compound & space group & system & method & calculated widest gap near the Fermi level [eV] & calculated gap between filled and empty levels [eV] \\
\hline
rhombohedral Zn$_{7}$S$_{4}$Te$_{3}$ & #160 & Sb$_\text{Te}$ defect (site 1 of 3), 1/9 substitution & hybrid DFT (HSE06) & 0.665 & 0.000 \\